[r2SCAN+SOC] NaIrPbH6 in F-43m: spin-orbit-induced spin splitting in the valence band = 76 meV, conduction-electron spin splitting = 36 meV, linear spin-splitting coefficient of the conduction band = 0.50 eV Å
[r2SCAN+SOC] C11H10N2O in Cc: spin-orbit-induced spin splitting in the valence band = 0.00 meV, conduction-electron spin splitting = 0.00 meV
[r2SCAN+SOC] Ba2MgB2S6 in R-3m: spin-orbit-induced spin splitting in the valence band = 0.00 meV, linear-in-k valence-band spin-splitting parameter = 0.00 eV Å, conduction-electron spin splitting = 0.00 meV, linear spin-splitting coefficient of the conduction band = 0.00 eV Å
[r2SCAN+SOC] YPSe3S in P-1: spin-orbit-induced spin splitting in the valence band = 0.00 meV, linear-in-k valence-band spin-splitting parameter = 0.00 eV Å, conduction-electron spin splitting = 0.00 meV, linear spin-splitting coefficient of the conduction band = 0.00 eV Å
[r2SCAN+SOC] K2AlCl4F in P4/mmm: spin-orbit-induced spin splitting in the valence band = 0.00 meV, linear-in-k valence-band spin-splitting parameter = 0.00 eV Å, conduction-electron spin splitting = 0.00 meV, linear spin-splitting coefficient of the conduction band = 0.00 eV Å
[r2SCAN+SOC] C5H5CdIN6O in P21/c: spin-orbit-induced spin splitting in the valence band = 0.00 meV, linear-in-k valence-band spin-splitting parameter = 0.00 eV Å, conduction-electron spin splitting = 0.00 meV, linear spin-splitting coefficient of the conduction band = 0.00 eV Å
[r2SCAN+SOC] Ba3La4O9 in R3: spin-orbit-induced spin splitting in the valence band = 13 meV, linear-in-k valence-band spin-splitting parameter = 0.13 eV Å, conduction-electron spin splitting = 0.00 meV
[r2SCAN+SOC] SrB2O(OH)6·2H2O in P-1: spin-orbit-induced spin splitting in the valence band = 0.00 meV, linear-in-k valence-band spin-splitting parameter = 0.00 eV Å, conduction-electron spin splitting = 0.00 meV, linear spin-splitting coefficient of the conduction band = 0.00 eV Å
[r2SCAN+SOC] CsK2OI in P4/mmm: spin-orbit-induced spin splitting in the valence band = 0.00 meV, linear-in-k valence-band spin-splitting parameter = 0.00 eV Å, conduction-electron spin splitting = 0.00 meV, linear spin-splitting coefficient of the conduction band = 0.00 eV Å
[r2SCAN+SOC] ordered Ag2Se0.5S0.5 in P4mm: spin-orbit-induced spin splitting in the valence band = 0.00 meV, linear-in-k valence-band spin-splitting parameter = 0.06 eV Å, conduction-electron spin splitting = 0.00 meV
[r2SCAN+SOC] Tl2Ag2ThS4 in C2/m: spin-orbit-induced spin splitting in the valence band = 0.00 meV, linear-in-k valence-band spin-splitting parameter = 0.00 eV Å, conduction-electron spin splitting = 0.00 meV, linear spin-splitting coefficient of the conduction band = 0.00 eV Å
[r2SCAN+SOC] Hg2O(NO3) in P21/c: spin-orbit-induced spin splitting in the valence band = 0.00 meV, linear-in-k valence-band spin-splitting parameter = 0.00 eV Å, conduction-electron spin splitting = 0.00 meV, linear spin-splitting coefficient of the conduction band = 0.00 eV Å
[r2SCAN+SOC] C24H34N2O12 in P-1: spin-orbit-induced spin splitting in the valence band = 0.00 meV, linear-in-k valence-band spin-splitting parameter = 0.00 eV Å, conduction-electron spin splitting = 0.00 meV, linear spin-splitting coefficient of the conduction band = 0.00 eV Å
[r2SCAN+SOC] C5H3NO3S in Pna21: spin-orbit-induced spin splitting in the valence band = 0.00 meV, conduction-electron spin splitting = 0.00 meV
[r2SCAN+SOC] SrAgScTe3 in Pnma: spin-orbit-induced spin splitting in the valence band = 0.00 meV, linear-in-k valence-band spin-splitting parameter = 0.00 eV Å, conduction-electron spin splitting = 0.00 meV, linear spin-splitting coefficient of the conduction band = 0.00 eV Å
[r2SCAN+SOC] ordered Mg0.5Cd0.5I2 in R-3m: spin-orbit-induced spin splitting in the valence band = 0.00 meV, linear-in-k valence-band spin-splitting parameter = 0.00 eV Å, conduction-electron spin splitting = 0.00 meV, linear spin-splitting coefficient of the conduction band = 0.00 eV Å
[r2SCAN+SOC] Sr4Ti3Nb2O15 in R-3m: spin-orbit-induced spin splitting in the valence band = 0.00 meV, linear-in-k valence-band spin-splitting parameter = 0.00 eV Å, conduction-band split-off energy = 0.067 eV, conduction-electron spin splitting = 0.00 meV, linear spin-splitting coefficient of the conduction band = 0.00 eV Å
[r2SCAN+SOC] Cs3YTa2O8 in P-3m1: spin-orbit-induced spin splitting in the valence band = 0.00 meV, linear-in-k valence-band spin-splitting parameter = 0.00 eV Å, conduction-electron spin splitting = 0.00 meV, linear spin-splitting coefficient of the conduction band = 0.00 eV Å
[r2SCAN+SOC] C3H7NO7Zn in P212121: spin-orbit-induced spin splitting in the valence band = 2 meV, conduction-electron spin splitting = 0.00 meV
[r2SCAN+SOC] NaAuBr4 in P21/c: spin-orbit-induced spin splitting in the valence band = 0.00 meV, linear-in-k valence-band spin-splitting parameter = 0.00 eV Å, conduction-electron spin splitting = 0.00 meV, linear spin-splitting coefficient of the conduction band = 0.00 eV Å
[r2SCAN+SOC] C17H16O4S in Cc: spin-orbit-induced spin splitting in the valence band = 0.00 meV, conduction-electron spin splitting = 0.00 meV
[r2SCAN+SOC] Cs2Se5 in C2/m: spin-orbit-induced spin splitting in the valence band = 0.00 meV, linear-in-k valence-band spin-splitting parameter = 0.00 eV Å, conduction-electron spin splitting = 0.00 meV, linear spin-splitting coefficient of the conduction band = 0.00 eV Å
[r2SCAN+SOC] PdPBr3 in C2/m: spin-orbit-induced spin splitting in the valence band = 0.00 meV, linear-in-k valence-band spin-splitting parameter = 0.00 eV Å, conduction-electron spin splitting = 0.00 meV, linear spin-splitting coefficient of the conduction band = 0.00 eV Å
[r2SCAN+SOC] Tl2TiO3 in Pnma: spin-orbit-induced spin splitting in the valence band = 0.00 meV, linear-in-k valence-band spin-splitting parameter = 0.00 eV Å, conduction-electron spin splitting = 0.00 meV, linear spin-splitting coefficient of the conduction band = 0.00 eV Å